formula & case & method & remark & stable charge with the Fermi level at the VBM of 4H-SiC [e] & stable charge with the Fermi level at the CBM of 4H-SiC [e] \\
\hline
an O vacancy near the interface of SiO2 on the polar faces of 4H-SiC & 2.5 Å into the amorphous SiO2 from interface 2, the C face, (000-1), of 4H-SiC against SiO2, at a site bonded to 2 Si & HISS & one site in one model; shallow levels aren't counted & 2 & 0.00 \\